- BeMo2N4 in P6_3/mmc, hexagonal, (20-23)-oriented surface: r2SCAN work function 5.07 eV
- aluminium tantalate in I4_1/a, tetragonal: r2SCAN calculated band gap 4.14 eV
- La2O6ScY in P2_1/c, monoclinic, (21-1)-oriented surface: r2SCAN ionization energy 5.88 eV
- O3SnZr in P2_1/c, monoclinic: HSE06 formation energy -2.63 eV/atom
- C4I2Y3 in C2/m, monoclinic: rev-vdW-DF2 net magnetic moment 0.00 μB/atom
- Mn2Pd7I in I4/mmm: r2SCAN calculated band gap 0.00 eV
- Mg3ZnO4 in I4/mmm: r2SCAN shear modulus 118 GPa, Young's modulus 288 GPa
- FeMgO12Ta4 in Cmmm, orthorhombic: r2SCAN overpotential of oxygen evolution 0.57 V, free energy of the step from OH to O 1.74 eV, free energy of adsorbed OH 0.30 eV
- CuGeP14 in P-1, triclinic, (01-1)-oriented surface: r2SCAN ionization energy 5.35 eV
- Aurivillius-phase SBT in Cmc2_1, orthorhombic, (100)-oriented surface: the study of adsorption in HSE06 (starting from r2SCAN's structures) adsorption energy of OH by HSE06 2.18 eV
- N3Sb12TeVZr19 in P312, trigonal: r2SCAN largest atomic moment 1.82 μB, magnetisation 0.00 T, size of the spin polarisation at Fermi level 0.00 %, lead of parallel spins over the best other order -19.4 meV per magnetic atom
- F2Tl in P6_3mc, hexagonal: r2SCAN formation energy -2.00 eV/atom